Calculated properties

AlAu (P2<sub>1</sub>/m), rearranged defect that started as N on the Au site, relaxed from the 2e Au site with its nearest neighbor Al at 2.59 Å, cell angle β = 92° by r2SCAN + defect scattering theory (remark: not checked against measurements; a host atom left its site as it relaxed) → direction-averaged residual resistivity per atomic percent in the dilute limit 28.9 μΩ cm per at.%, dilute-limit defect resistivity per at.% for current along a 39.2 μΩ cm per at.%, dilute-limit defect resistivity per at.% for current along b 29.2 μΩ cm per at.%, dilute-limit defect resistivity per at.% for current along c 18.2 μΩ cm per at.%
CoSi2 (Fm-3m), Mg on Si's site near Si on Co's site by LAK + defect scattering theory (remark: not checked against measurements) → dilute-limit defect resistivity per at.% 9.68 μΩ cm per at.%
RhSi (Pnma), P on Si's site near Si on Rh's site by r2SCAN + defect scattering theory (remark: not checked against measurements; only the initial slope, as a whole at.% may add far less) → direction-averaged residual resistivity per atomic percent in the dilute limit 221 μΩ cm per at.%, dilute-limit defect resistivity per at.% for current along a 501 μΩ cm per at.%, dilute-limit defect resistivity per at.% for current along b 55.8 μΩ cm per at.%, dilute-limit defect resistivity per at.% for current along c 106 μΩ cm per at.%
Al2Ti (Cmmm), Vac_Al–N_i complex, vacancy on the 2d Al site, in a hole beside the vacant site, with the a axis shorter than b by RPBE + defect scattering theory (remark: not checked against measurements) → direction-averaged residual resistivity per atomic percent in the dilute limit 18.8 μΩ cm per at.%
Al2Sc (Fd-3m), Vac_Sc–C_i complex, in a hole beside the vacant site by RPBE + defect scattering theory (remark: not checked against measurements) → dilute-limit defect resistivity per at.% 39.6 μΩ cm per at.%
Al5W (P6322), Vac_Al–N_i complex, vacancy on the 2d Al site by r2SCAN + defect scattering theory (remark: not checked against measurements; only the initial slope, as a whole at.% may add far less; probably only metastable against splitting into two defects) → direction-averaged residual resistivity per atomic percent in the dilute limit 56.2 μΩ cm per at.%, dilute-limit defect resistivity per at.% for current along a 51.3 μΩ cm per at.%, dilute-limit defect resistivity per at.% for current along c 66.1 μΩ cm per at.%
Al6Re (Cmcm), rearranged defect originating from C_Al, begun on the 8e Al site by PBEsol + defect scattering theory (remark: not checked against measurements; only the initial slope, as a whole at.% may add far less; a host atom left its site as it relaxed; another form has nearly the same energy) → direction-averaged residual resistivity per atomic percent in the dilute limit 99.0 μΩ cm per at.%
Al2Y (Fd-3m), Vac_Y–O_i complex by RPBE + defect scattering theory (remark: not checked against measurements) → dilute-limit defect resistivity per at.% 52.6 μΩ cm per at.%
vanadium disilicide (P6222), Va_V–C_i complex, in a hole beside the vacant site by PBEsol + defect scattering theory (remark: not checked against measurements; only the initial slope, as a whole at.% may add far less) → direction-averaged residual resistivity per atomic percent in the dilute limit 81.4 μΩ cm per at.%
titanium monosilicide (Pnma), Vac_Ti–N_i complex by RPBE + defect scattering theory (remark: not checked against measurements; only the initial slope, as a whole at.% may add far less) → direction-averaged residual resistivity per atomic percent in the dilute limit 115 μΩ cm per at.%
Al8Mo3 (C2/m), off-center Cl on the Al site, the 4i Al site whose nearest neighbor is Al at 2.65 Å, cell with β = 101° by PBEsol + defect scattering theory (remark: not checked against measurements; only the initial slope, as a whole at.% may add far less; may not be converged with the cell's size) → direction-averaged residual resistivity per atomic percent in the dilute limit 11700 μΩ cm per at.%
lanthanum disilicide (I41/amd), Vac_Si–O_i complex by RPBE + defect scattering theory (remark: not checked against measurements) → direction-averaged residual resistivity per atomic percent in the dilute limit 31.7 μΩ cm per at.%